When AlH(CH₃)₂* → Al(CH₃)₂* + H* on Cl-precovered Al/Ni-terminated NiAl(110) (7.5 Cl/nm²) (A = 0.94 nm²) is calculated with harmonic transition-state theory on optB88-vdW//rev-vdW-DF2 (remark: the same calculation in rev-vdW-DF2 missed its lab check on clean surfaces' barriers; the layer rearranges into a higher form than its reference, and a lower one may exist; the saddle has no imaginary mode on a rigid slab; the saddle is mainly another motion than the bond's breaking), the log10 k_f(200 °C) in s⁻¹ is 11.5, the log10 k_f(300 °C) in s⁻¹ is 11.8, the log10 k_f(400 °C) in s⁻¹ is 11.9 and the base-10 logarithm of the per-site reverse rate constant in s⁻¹ at 300 °C and unit coverages is 9.5.